First-principles data

PBE0-D3(BJ) on r2SCAN+rVV10 geometries predicts that the reaction Si-N + HBr → Si-Br + H-N of one molecule with one Si-N bond in amorphous SiOCN (hydrogen content 11 at.%, cell composition Si40O40N18C10H14) (reacting bond 1.75 Å, picked for a low TS and a low product, attacked Si CN = 2 O + 2 N, leaving N CN(Si) = 3, angles to the bond 125°/126°) (remark: barely checked against measurements; the glass is a bond-switching model; probably about 0.2 eV too low, to judge by coupled cluster on molecules; the highest of 2 saddles) has a relative TS energy ΔETS (w.r.t. the gas-phase reactant and guest-free glass) of 0.21 eV and a barrier to reaction from the molecule's energetically most favourable state beside the bond of 0.84 eV.
HSE06 at r2SCAN's lattice gives a N-on-B antisite in boron nitride in No. 216 (q = 0, C3v) a mean N–N distance (defect N to 3 neighbours) of 1.431 Å.
r²SCAN predicts that an O atom (bonded to 1 In and 2 Ga; 2.76 Å from the defect) at an O vacancy (charge 0; the missing O was bonded to 1 In and 2 Ga; nearest metals Ga at 1.4 Å, In at 1.7 Å, Ga at 2.6 Å, Ga at 3.5 Å and Ga at 3.5 Å) in amorphous In-Ga oxide (In:Ga = 1:5) (remark: not checked against measurements; a learned potential made the glass; includes a lasting rearrangement of the glass; with the core hole its sign may differ) has a ΔEB(O 1s, initial state) with respect to the pristine-film O average of -0.10 eV and an O 1s binding energy shift without final-state effects, relative to the same atom in the absence of the defect of 0.10 eV.
B3LYP-D4/C-PCM with no outer waters predicts that the water-solvated [Ge(C7H5O3)(OH)3(H2O)] complex (trigonal bipyramidal, singlet, ligand bound by 1 carboxyl O, protonated at phenolic O; ligand, in any protonation state: salicylate) has a maximum harmonic vibrational wavenumber of 3800 cm^-1.
PBEsol predicts that the band of the umbrella of CH3 bonded to In (2 modes per cell) at the reacting site after the step O-H* + InMe3 → O-InMe2* + CH4 on hydroxylated monoclinic HfO2(-111), with 2.3 terminal OH and 2.3 bridging OH per nm² (1.3 nm² cell) (remark: not checked against measurements; another conformer than in r2SCAN+rVV10; noisy force constants; the product may have lower forms) has an infrared band strength per cell for out-of-plane polarisation of 2.8 km/mol.
LAK on r2SCAN geometries gives an O atom (neighbours Zn at 1.94 Å (which has 4 O), Zn at 1.97 Å (4 O), Zn at 1.98 Å (4 O), Zn at 2.05 Å (3 O); 2.85 Å from the defect) at an O vacancy (charge 0; the missing O was bonded to 4 Zn; nearest metals Zn at 1.3 Å, Zn at 1.7 Å, Zn at 1.8 Å, Zn at 2.9 Å and Zn at 3.5 Å) in a-Ga-Zn-O (cation ratio Ga:Zn = 1:5) (remark: such values missed their lab check; a learned potential made the glass) a NQCC C_Q for ¹⁷O of 1.99 MHz and a quadrupolar asymmetry parameter ηQ of 0.46.
HSE06 gives a substitutional Ni impurity at the Ti site in antiferrodistortive STO (charge -1, spin 1/2, about C1 symmetry, nucleus: O with 1 Ni at 1.92 Å, 1 Ti at 1.92 Å and 4 Sr at 2.66 to 2.79 Å, 1.92 Å from the atom with the most spin) (remark: some of the distortion may be the host's own) a principal component of A(¹⁷O) with the smallest absolute value of -5.96 MHz, an intermediate-magnitude principal value of the ¹⁷O hyperfine tensor of -12.0 MHz, a largest-magnitude principal value of the ¹⁷O hyperfine tensor of -12.1 MHz and a core-polarisation term of the isotropic ¹⁷O HFCC of -3.06 MHz.
r²SCAN predicts that Cd solute in zirconium monocarbide in No. 225 (Δμi ≤ 0 and vacancy E_f ≥ 0 as the only bounds on the rich limits, no limits from other compounds) (remark: not checked against measurements) has an equilibrium activation energy for diffusion by the interstitial mechanism, relative to its most stable site (Zr-rich limit) of 6.74 eV and an equilibrium activation energy for diffusion by the interstitial mechanism, relative to its most stable site (C-rich limit) of 5.92 eV.
HSE06 on r2SCAN geometries predicts that a Ga atom (bonded to 5 O; 3.67 Å from the defect) at an O vacancy holding one H (charge -1; as H on metal; the missing O was bonded to 3 In and 1 Zn; nearest metals In at 1.6 Å, In at 2.0 Å, Zn at 2.1 Å, In at 2.7 Å and In at 3.4 Å) in a-In–Ga–Zn–O with cation ratio In:Ga:Zn = 5:1:3 (remark: such values missed their lab check; a learned potential made the glass; it may ionize in a larger cell; metals trap two of the electrons, and in HSE06 such forms are almost never as stable as charge +1) has a gallium-71 quadrupolar coupling C_Q of -25.6 MHz.
PBEsol on HSE06 geometries predicts that La on Al's site next to La on Al's site in alpha-Al2O3 in R-3c (charge -1, spin 1/2, about C1 symmetry, nucleus: O with 4 Al at 1.87 to 2.04 Å, 3.04 Å from the atom with the most spin) has an isotropic part of the ¹⁷O hyperfine tensor of -35.1 MHz, an anisotropic part b of the ¹⁷O hyperfine interaction (A∥ = a_iso + 2b) of -0.53 MHz, a ¹⁷O NQCC of 1.75 MHz and a N↑ − N↓ in the atom's Voronoi cell of 0.016 electrons.
r²SCAN predicts that copper in No. 225 ((111)[1-10] shear loading, all other σij = 0) has a relative change in shear-plane spacing at 17.5% shear strain of 0.2 %.
transition-state theory on rev-vdW-DF2//r2SCAN+rVV10 gives the etch step *NbBr2 + *Br → NbBr3(g) (the Nb is an adatom, and takes Br from the terrace) on Nb(110) with 0.8×10¹⁴ Br/cm² on its terrace (1.23 nm² supercell) (remark: not checked against measurements; a higher saddle may lie on the way; the products lie above the transition state) a lg(k/s⁻¹) for passage over the barrier at 25 °C of 5.4, a lg(k/s⁻¹) for passage over the barrier at 250 °C of 8.4 and a lg(k/s⁻¹) for passage over the barrier at 600 °C of 9.9.
rev-vdW-DF2//r2SCAN+rVV10 predicts that the etch step Cl2(g) → Cl (held as an anion, near the surface but with no covalent bond to it) + Cl (on its neighbour Si and a further Ge), with the surface's Si-Ge parted (the first reaction of Cl2 near the Si-Si back bond of (*Ge)(*Si)SiCl2; once the site has reacted with 1 Cl2) on 2×1-reconstructed Si0.5Ge0.5(100) surface, one Cl per dimer atom (1.22 nm² supercell) (remark: r2SCAN+rVV10 missed its lab check on barriers; a higher saddle may lie on the way; another bond may react more easily; includes the strain of a crowded layer; one random arrangement of the alloy) has a ΔE‡ relative to the adsorbed state of 0.61 eV, an ETS − E_separated reactants of 0.42 eV, a reverse activation energy of 0.21 eV and an effective activation energy Ea,eff (largest uphill climb from any state to a later one) of 0.61 eV.
PBEsol on rescaled r2SCAN geometries gives a freestanding 1.17 nm thick membrane with (10-10) surface orientation, made of Pt2Al3 in No. 164 (10 atomic layers, Al-terminated on both sides, T = 300 K, transport along [1-210]) (remark: not checked against measurements) a ballistic electrical conductance per unit width with a rigid -0.2 eV shift of the Fermi level of 5.99 G₀/nm, a ballistic electrical conductance per unit width with a rigid -0.1 eV shift of the Fermi level of 5.66 G₀/nm, a ballistic electrical conductance per unit width with a rigid +0.1 eV shift of the Fermi level of 4.96 G₀/nm and a ballistic electrical conductance per unit width with a rigid +0.2 eV shift of the Fermi level of 5.64 G₀/nm.
r2SCAN-D4/SMD//B3LYP-D4 gives the cleavage of the Si–Ge bond by HF in water for the SiH2(GeH3)-GeH3 cluster model of SiGe (etchant at 1 mol/L, no additional explicit waters, direct adduct-free path) (remark: this method missed its lab check; the change with temperature is unreliable; ωB97M-V's barriers for Ge and SiGe are far above those from measured etch rates) a log10 of the Eyring rate constant per bond (s⁻¹) at 80 °C and 1 M etchant of -13.7.
HSE06 on r2SCAN geometries predicts that an O atom (bonded to 3 In and 1 Zn; to 2 In and 1 Zn without the defect; 2.72 Å from the defect) at interstitial H (charge -1; as H on metal; nearest metals Zn at 1.6 Å, Zn at 1.7 Å, In at 2.9 Å, In at 3.3 Å and Zn at 3.6 Å) in a-In-Zn-O (cation ratio In:Zn = 2:1) (remark: such values missed their lab check; a learned potential made the glass; usually not the lowest form at this charge; includes a lasting rearrangement of the glass) has a NQCC C_Q for ¹⁷O of -3.48 MHz.